Simulation summary

| crystal | space group | method | relative Pb(s) contribution to the VB-edge states [%] |
|---|---|---|---|
| 2H-PbI₂ | - | r2SCAN+rVV10 | 14 |
| PbNaF₃ | R3c | DFT-r2SCAN | 32 |
| orthorhombic PbCsBr₃ | - | DFT-r2SCAN | 25 |
| cubic perovskite PbRbCl₃ | Pm3̄m | r2SCAN+rVV10 | 33 |